AgAu3Hg4Se2S2 (P1) / PBEsol / energy of formation -0.1 eV per atom
MoTe4V (Cm, No. 8), 2D slab, 1-layer-thick film / vdW-DF2 (remark: doubtful) / work function 4.9 eV
AlHSiSr, (11-20)-oriented film, ~8 Å thick / mBEEF / electron affinity 3.5 eV
YScRhPt (P4mm), neutral Pt-on-Rh antisite, 32-atom cell, from the pure elements / HSE06 (remark: doubtful: it includes the strain energy of another functional's geometry) / defect formation energy -0.4 eV